When GaAs (F-43m) with Te on 3.12% of the As sites (6.9×10²⁰ cm⁻³) (periodic array of neutral dopants, at the undoped r2SCAN lattice, no spin-orbit coupling) is calculated with HSE06 on r2SCAN geometries (remark: this method missed its lab check), the calculated doping-induced band gap change between the host-like band edges is 0.017 eV.
We ran r2SCAN+rVV10//rev-vdW-DF2 on the formation of Ru(CH$_3$C(CH$_2$)CH$_3$)Cl(CO)$_3$* and H* from Ru(CH$_3$CH(CH$_2$)CH$_3$)Cl(CO)$_3$* on the Al-terminated (100) facet of RuAl (remark: this method puts whole depositions too far uphill) and found that its reaction energy with each species adsorbed separately is 0.55 eV.
When a tetragonal PbZr$_{0.5}$Ti$_{0.5}$O$_3$(001) thin film (space group P4mm) with silver (001) top and bottom electrodes shorted together (17 cation planes thick, ending in (Zr,Ti)O2, ordered alloy, fcc Ag strained to fit the film, abrupt single-domain model, at the interface that the polarization points toward) is calculated with r2SCAN+rVV10 (remark: not checked against measurements), the surface density of contacts between the film's Zr and the electrode's Ag is 12.6 per nm², the min. contact length (film Zr to electrode Ag) is 3.14 Å, the mean contact distance d(Zr_film–Ag_electrode) is 3.14 Å, the surface density of contacts between the film's Ti and the electrode's Ag is 12.6 per nm², the min. contact length (film Ti to electrode Ag) is 3.14 Å and the mean contact distance d(Ti_film–Ag_electrode) is 3.14 Å.
We ran DD-PBE0 on V_O in a-In-Ga-Zn-O (In:Ga:Zn = 4:2:3) (168-atom cell, configuration 4) (remark: a learned potential made the glass; not checked against measurements) and found that its trap depth below E$_C$ of the (+2/0) level, with the energetically preferred site taken for each charge is 0.05 eV.
We ran HSE06 ΔSCF on r2SCAN+rVV10 geometries on a C atom (in C3H8N; bonded to 2 H, N and C) of the adsorbed product of the step Si-H* + Hf(NEtMe)4 → Si-NEtMe* + HfH(NEtMe)3 on hydrogen-passivated Si(100)-2×1 surface with a single H on every dimer atom (adsorbate coverage of 0.85 per nm²) (remark: not checked against measurements; the product may have lower forms) and found that its C 1s CLS relative to C bonded to 2 H, one N and one C in an isolated Hf(NEtMe)4 molecule is -0.71 eV.
When tetragonal ZrO$_2$:Ce (P42/nmc, Ce at 6.25% of cations) (ε$_{xx}$ = ε$_{yy}$ = -1% referred to the polar phase's (111) plane, this phase's own lowest-energy orientation, one SQS realization, Zr$_{30}$Ce$_2$O$_{64}$) is calculated with HSE06 on r2SCAN+rVV10 geometries (remark: not checked against measurements), the calculated band gap (counting any defect levels) is 4.31 eV.
When C migration by the interstitial mechanism in RhAl [Pm-3m] is calculated with r²SCAN (remark: not checked against measurements), the migration energy for three-dimensional diffusion excluding zero-point energy is 0.44 eV and the ZPE-corrected migration barrier for 3D diffusion is 0.40 eV.
When an isolated ZnO(110) slab of 3 cation planes built from the B1 (Fm-3m) phase (adsorbate-free) is calculated with LDA on r2SCAN+rVV10 geometries (remark: not checked against measurements; unsure, as the film's gap is nearly or fully closed in r2SCAN+rVV10; it may have no barrier to the lower form; only metastable), the E$_{surf}$ (mean of both faces) is 2.02 J m⁻², the energy referenced to the bulk hexagonal wurtzite (P63mc) crystal is 1295.9 meV per cation and the absolute electrostatic potential energy difference between the vacuum regions on either side of the slab is 0.00 eV.
When TiF$_4$ on clean Ge(100)-p(2×2) with buckled dimers (molecular adsorption, coverage 0.78 nm⁻²) is calculated with r2SCAN+rVV10, the net Bader charge of the adsorbate is -0.41 e and the adsorption-induced vacuum level shift is 0.19 eV.
We ran r²SCAN on H_i in a-In-Ga-Zn-O (In:Ga:Zn = 2:1:1) (q = -1, d(H–Ga) = 1.57 Å, d$_{min}$(H···O) = 2.59 Å) (remark: a learned potential made the glass; this method's wavenumbers just missed their lab check) and found that its ω$_{max}$ of H (harmonic) is 1818 1/cm and its Bader charge on H is -0.41 e.
When YI$_2$(OH) → YI(OH) + I (gas phase) is calculated with r2SCAN-D4//ωB97X-D3(BJ) (remark: not checked against measurements), the energy required to break the bond at T = 0 K is 3.92 eV.
We ran HSE06 ΔSCF on r2SCAN geometries on a Zn atom (neighbours O at 1.90, 1.96, 1.98 and 2.05 Å; nearest metal Zn at 3.07 Å; 2.46 Å from the defect) at interstitial H (charge +1; as a hydroxyl; nearest metals Zn at 2.5 Å, Zn at 2.5 Å, In at 2.8 Å, Zn at 3.4 Å and In at 3.5 Å) in underdense amorphous InGaZnO$_4$ of density 5.53 g/cm³ (remark: not checked against measurements; a learned potential made the glass; without the cell's charged background, about 0.2 eV higher per unit of positive charge) and found that its Zn 2p XPS binding energy shift vs. the mean over Zn atoms in the defect-free film is 0.09 eV.
When CH/Ti$_5$Si$_3$(0001), Si/Ti-terminated surface (lateral cell area: 1.44 nm²) is calculated with rev-vdW-DF2 (remark: not checked against measurements), the average formation energy per adsorbed species at 2.1 per square nanometre, relative to CH$_4$ and H$_2$ in the gas phase is 0.30 eV.
When the reaction Ta(NMe2)5 → Ta(NMe2)4* + NMe2* (Ta(NMe2)5 = pentakis(dimethylamido)tantalum) at a full inhibitor layer of (dimethylamino)trimethylsilane (bound by SiMe3(NMe2) → SiC5H14N* + ½ H2; 2.0 per nm²), less one molecule per cell, on clean tungsten (110) surface (1.48 nm² periodic slab, gas held at 10 Pa) is calculated with transition-state theory on r2SCAN+rVV10 (remark: not checked against measurements; a product has no bond to the surface, and might desorb; its electronic state is in doubt; the product can fall back, so it assumes a further step that takes 1 s; the top may be a constrained point on the way into the layer; with estimated vibrations), the log10 of the net rate per site in s⁻¹ at 150 °C, for this reaction in the absence of competing ones is -5.4, the log10 of the net rate per site in s⁻¹ at 250 °C, for this reaction in the absence of competing ones is -7.8 and the log10 of the net rate per site in s⁻¹ at 350 °C, for this reaction in the absence of competing ones is -9.4.
We ran PBEsol on layered La-doped Pca2₁ ZrO$_2$, La on 12.5% of cation sites filling adjacent cation planes ⊥ b in turn, with compensating vacancies on 3.12% of O sites (stress-free Zr$_{28}$La$_4$O$_{62}$ supercell, uniform polarization switching through the Pbcm phase, oxygen passing through the cation planes) (remark: not checked against measurements; includes an atom's hop to another site) and found that its transition-state energy for polarization switching, relative to the initial polar state is 117.9 meV per formula unit, its energy of the switched state relative to the initial state, with the dopant sites unchanged is 16.4 meV per formula unit and its spontaneous polarization P$_s$ (half the switched charge along c) is 67.7 μC/cm².
When cyclo[C(CH$_2$CH$_3$)(SiI)CHCHCHCH]* to cyclo[C(CH$_2$CH$_3$)(Si)CHCHCHCH]* + I* over Ru/Si-terminated CsCl-type RuSi(110) is calculated with rev-vdW-DF2 (remark: close to its periodic image, so may depend on the cell's size; DFT didn't follow the whole path), the transition-state Si–I bond length for the bond being broken is 3.10 Å, the magnitude of the TS imaginary frequency with the slab atoms held fixed is 27 1/cm, the net atomic Bader charges summed over the adsorbate in the transition state is -0.20 e and the zero-point energy correction to the forward activation energy is -0.02 eV.
We ran CCSD(T)//ωB97X-D3(BJ) on PHCl$_2$ → PHCl + Cl (gas phase) (remark: not checked against measurements) and found that its energy required to break the bond at T = 0 K is 3.27 eV.
We ran r2SCAN+rVV10 with PBEsol's Born charges and ε∞ on rock-salt MgO with 4 Be for Mg in 16 formula units (one quasi-random cell, (001) film clamped to the lattice of VN, space group P1, pseudocubic axes a ≤ b, single domain at 0 K and fixed strain) (remark: this method missed its lab check; r2SCAN+rVV10 misses the rise in permittivity seen in real (Be,Mg)O films) and found that its directionally averaged static relative permittivity ε$_r$ is 9.67, its static relative permittivity along the film normal is 11.2, its a-axis static dielectric constant is 8.60, its static ε$_r$ along b is 9.13 and its static permittivity ε$_c$ is 11.3.
When the reaction EtSH → SEt* + H* (by S-H scission; EtSH = ethanethiol) on amorphous HfO2 with 6.7 OH per nm² (1.19 nm² cell, gas at 10 Pa) is calculated with transition-state theory on ωB97M-V//r2SCAN+rVV10 (remark: r2SCAN+rVV10 missed its lab check on sticking probabilities; one patch of a glass that a learned potential made; other bonds change too; the product can fall back, so it assumes a further step that takes 1 s; with estimated vibrations), the log10 of the net rate per site in s⁻¹ at 150 °C, for this reaction in the absence of competing ones is -3.3, the log10 of the net rate per site in s⁻¹ at 250 °C, for this reaction in the absence of competing ones is -5.2, the log10 of the net rate per site in s⁻¹ at 350 °C, for this reaction in the absence of competing ones is -6.5 and the log10 of the net rate per site in s⁻¹ at 450 °C, for this reaction in the absence of competing ones is -7.5.
When aluminum at the Σ13 (510)[001] symmetric tilt boundary of body-centered cubic Mo (one solute per 0.76 nm² of boundary area) is calculated with r²SCAN (remark: not checked against measurements), the solute segregation energy at the as-cleaved fracture surface, no redistribution to more stable sites, relative to a substitutional site in bulk Mo (negative means attraction to the surface) is -1.22 eV.
We ran optB88-vdW//rev-vdW-DF2 on Ni(tmeda)(C2H4)Cl adsorbed on Ni(111) (tmeda: tetramethylethylenediamine) (remark: the same calculation in rev-vdW-DF2 missed its lab check; some starts fell apart, so it may be short-lived) and found that its formation energy E$_f$ with respect to solid nickel and gaseous CH$_4$, NH$_3$, HCl and H$_2$ is 5.11 eV.
We ran PBE0-D3(BJ)//ωB97X-D3(BJ) on dissociative ionization of gaseous ScCl$_3$(CO) into ScCl$_2$(CO) + Cl⁺ + 2 e⁻ by electron impact (remark: not checked against measurements) and found that its thermochemical reaction threshold ΔE(0 K) is 17.59 eV.
When Mn at the (11-21)[1-100] symmetric tilt grain boundary in hcp Ru (one solute atom per 0.84 nm²) is calculated with PBEsol (remark: the same calculation in r2SCAN missed its lab check), the minimum segregation energy over all sites, relative to a substitutional site in bulk Ru (negative if bound) is -0.24 eV.
We ran ωB97X-D3(BJ) on the gas-phase pre-insertion complex of IrH(CO)$_4$ and SiH$_2$ leading to Ir(SiH$_3$)(CO)$_4$ (S = 0) and found that its entropy difference ΔS vs. free reactants (298 K, 1 bar) is -147.4 J/(mol K) and its sum of Hirshfeld charges on the atoms of the first reactant is 0.39 e.